[rev-vdW-DF2//r²SCAN+rVV10] NH₂/NH-terminated amorphous Si₃N₄ (4.3 NH₂/nm², 4.3 NH/nm²), reaction Ru(chd)(CO)3 → RuC9H8O3(NH2)* (in which the surface's Si-N bond parts, with what it took from the surface in brackets; Ru(chd)(CO)3 = tricarbonyl(1,3-cyclohexadiene)ruthenium) at a full inhibitor layer of acetylacetone (enol) (bound by Hacac + NH2* → C5H7O2* + NH3; 3.4 per nm²), 1.16 nm² periodic slab model (remark: not checked against measurements; from a constrained structure, not a true saddle; its edge-sharing tetrahedra may be unusually reactive; one patch of a glass that a learned potential made; the slab has a lower form): transition-state energy (relative to the separated reactants) = 3.95 eV, activation barrier (from the adsorbed state) = 4.50 eV, shift of the transition-state energy by the inhibitor (inhibited less uninhibited surface, each at its best site) = 3.01 eV
[HSE06-D3(BJ)//r²SCAN+rVV10] OH-terminated amorphous HfO₂ (6.7 OH nm⁻²), reaction O-H* + HfCp(NMe2)3 → O-Hf(C5H5)(NMe2)2* + HNMe2 (HfCp(NMe2)3 = (cyclopentadienyl)tris(dimethylamido)hafnium) at a full inhibitor layer of hexanethiol (bound by HexSH + OH* → C6H13S* + H2O; 4.2 per nm²), 1.19 nm² periodic slab model (remark: not checked against measurements; from a constrained structure, not a true saddle; one patch of a glass that a learned potential made): transition-state energy (relative to the separated reactants) = 4.33 eV, activation barrier (from the adsorbed state) = 5.04 eV, shift of the transition-state energy by the inhibitor (inhibited less uninhibited surface, each at its best site) = 6.08 eV
[optB88-vdW//r²SCAN+rVV10] bare Mo(110), reaction Mo(cht)(CO)3 → Mo(cht)(CO)3* (between the inhibitors; Mo(cht)(CO)3 = tricarbonyl(cycloheptatriene)molybdenum) at a full inhibitor layer of (dimethylamino)trimethylsilane (bound by SiMe3(NMe2) → SiC5H14N* + ½ H2; 2.0 per nm²), 1.54 nm² cell (remark: not checked against measurements; the inhibitors move aside, over an unknown barrier; the top may be a constrained point on the way into the layer): transition-state energy (relative to the separated reactants) = -0.18 eV, activation barrier (from the adsorbed state) = 0.56 eV
[r²SCAN on r²SCAN+rVV10 geometries] non-crystalline TiO₂, reaction Ti-O + NH3 → Ti-NH2 + H-O of one molecule with one Ti-O bond, minimum over the sampled bonds of this type (remark: barely checked against measurements; a learned potential made the glass; probably about 0.2 eV too low, to judge by coupled cluster on molecules; the search is unsure in glasses with a metal; the attacked bond doesn't fully break): transition-state energy (relative to the free gas and the empty glass) = 0.82 eV
[rev-vdW-DF2//r²SCAN+rVV10] amorphous Ta2O5 with 4.7 OH per nm², reaction O-H* + Hf(NMe2)4 → O-Hf(NMe2)3* + HNMe2 (Hf(NMe2)4 = tetrakis(dimethylamido)hafnium) at a full inhibitor layer of trimethoxy(propyl)silane (bound by Si(nPr)(OMe)3 + H* → SiC5H13O2* + CH4O; 1.6 per nm²), less one molecule per cell,, 1.27 nm² cell (remark: not checked against measurements; a higher saddle may lie on the way; an unconfirmed saddle; one patch of a glass that a learned potential made; the slab has a lower form): transition-state energy (relative to the separated reactants) = -1.17 eV
[r²SCAN+rVV10] OH-terminated amorphous SiO₂ (4.1 OH nm⁻²), reaction O-H* + MoCl5 → O-MoCl4* + HCl at a full inhibitor layer of dichlorodimethylsilane (bound by SiMe2Cl2 + H* → SiC2H6Cl* + HCl; 2.8 per nm²), 1.45 nm² periodic slab model (remark: not checked against measurements; one patch of a glass that a learned potential made; the slab has a lower form): transition-state energy (relative to the separated reactants) = 0.74 eV, activation barrier (from the adsorbed state) = 1.25 eV, shift of the transition-state energy by the inhibitor (inhibited less uninhibited surface, each at its best site) = 1.15 eV, reaction energy (from the separated reactants to the adsorbed products) = 0.37 eV, reaction energy (from the separated reactants to the separated products) = 0.18 eV
[rev-vdW-DF2//r²SCAN+rVV10] Co native oxide surface model: wurtzite CoO(0001), 5.7 OH/nm², all bridging, reaction [C6H6N]* + Ru(EtCp)2 → EtCp* + [C6H6N]Ru(EtCp) (Ru(EtCp)2 = bis(ethylcyclopentadienyl)ruthenium) at a full inhibitor layer of aniline (bound by aniline + OH* → C6H6N* + H2O; 3.6 per nm²), less one molecule per cell,, 1.40 nm² periodic slab model (remark: not checked against measurements; from a constrained structure, not a true saddle; this method nearly closes the oxide's gap): transition-state energy (relative to the separated reactants) = 2.17 eV, activation barrier (from the adsorbed state) = 3.17 eV
[RPBE//r²SCAN+rVV10] W(110) (clean surface), reaction Hf(MeCp)2Me(OMe) → C14H19HfO* + H* (by C-H scission; Hf(MeCp)2Me(OMe) = methoxo(methyl)bis(methylcyclopentadienyl)hafnium), 1.13 nm² periodic slab model (remark: r2SCAN+rVV10 missed its lab check on barriers; crowded by its periodic images): transition-state energy (relative to the separated reactants) = 0.66 eV